DFT results

r2SCAN predicts that the (100) surface plane of scandium gallium rhodium oxide (ScGa2RhO6) (#2) has a surface formation energy of 0.98 J/m2. r2SCAN predicts that a (11-1)-oriented HfGeBr4Cl2 surface (#1) has a surface formation energy of 0.10 J/m2. r2SCAN predicts that a (210)-oriented ordered Cd0.5Zn0.5O surface (#26) (remark: perhaps lowered by a distortion) has a surface formation energy of 1.02 J/m2. r2SCAN+rVV10 gives the (0001) surface plane of lithium beryllium antimonide (LiBeSb) (#160) a surface formation energy of 0.67 J/m2.